Simulation summary

Task: estimate the r²SCAN+rVV10 result for a free-standing (0001) film of 4 cation layers cut from hexagonal (P-3m1) La2O3 (indexed using lattice parameters 3.9, 3.9 and 6.1 Å, 2×2 simulation cell, 1 H2O per 53 Å² added to each of the two surfaces) (remark: not checked against measurements; it may have no barrier to the lower form; sensitive to the arrangement of H; only metastable).
Answer: magnitude of the difference between its faces' vacuum levels 0.00 eV and change in ionisation energy from the bare film (from the bulk band edge, mean of both faces) -0.60 eV

Task: estimate the r²SCAN+rVV10 result for a slab model of the cubic HfO2 (100) surface (Fm-3m, free-standing, 6 cation layers) (after adsorption of 1 H2O per 25 Å² on each of the two surfaces) (remark: not checked against measurements; the film left that phase as it relaxed, and what it became depends on the search; sensitive to the arrangement of H).
Answer: magnitude of the difference between its faces' vacuum levels 0.00 eV